DFT results

CaLa<sub>2</sub>Rh<sub>4</sub>As<sub>3</sub> (space group #115) | r2SCAN meta-GGA | G 38.4 GPa | elastic modulus (E) 103 GPa | Poisson's ratio (μ) 0.34 | calculated density 8.08 g/cm³ | hydrostatic bulk modulus 106 GPa | A<sub>U</sub> 1.3
manganese distannide (MnSn<sub>2</sub>) (space group #140) | r2SCAN meta-GGA | G 40.8 GPa | elastic modulus (E) 98.5 GPa | Poisson's ratio (μ) 0.21 | calculated density 7.68 g/cm³ | hydrostatic bulk modulus 55.9 GPa | A<sub>U</sub> 0.05
MgCo3P8O24 (space group C2) | r2SCAN+U | G 42.0 GPa | elastic modulus (E) 105 GPa | Poisson's ratio (μ) 0.25 | calculated density 3.23 g/cm³ | hydrostatic bulk modulus 67.9 GPa | A<sub>U</sub> 0.56
Sc<sub>4</sub>PdIn<sub>3</sub> (space group #123) | r2SCAN meta-GGA | G 35.0 GPa | elastic modulus (E) 91.4 GPa | Poisson's ratio (μ) 0.31 | calculated density 6.15 g/cm³ | hydrostatic bulk modulus 78.1 GPa | A<sub>U</sub> 1.5
Sr6In2ON (space group Fm-3m) | r2SCAN+rVV10 | G 32.7 GPa | elastic modulus (E) 78.2 GPa | Poisson's ratio (μ) 0.20 | calculated density 4.59 g/cm³ | hydrostatic bulk modulus 43.1 GPa | A<sub>U</sub> 0.06
Mn2AuS4 (space group Fd-3m) | r2SCAN meta-GGA | G 18.3 GPa | elastic modulus (E) 51.3 GPa | Poisson's ratio (μ) 0.40 | calculated density 5.50 g/cm³ | hydrostatic bulk modulus 86.1 GPa | A<sub>U</sub> 4.1
SrAg<sub>6</sub>Al<sub>6</sub> (space group #71) | r2SCAN meta-GGA | G 38.2 GPa | elastic modulus (E) 99.6 GPa | Poisson's ratio (μ) 0.31 | calculated density 6.37 g/cm³ | hydrostatic bulk modulus 85.3 GPa | A<sub>U</sub> 0.28
C<sub>8</sub>H<sub>16</sub>Cu<sub>4</sub>I<sub>4</sub>S<sub>4</sub> (space group #85) | r2SCAN+rVV10 | G 9.4 GPa | elastic modulus (E) 23.3 GPa | Poisson's ratio (μ) 0.24 | calculated density 3.33 g/cm³ | hydrostatic bulk modulus 14.7 GPa | A<sub>U</sub> 0.71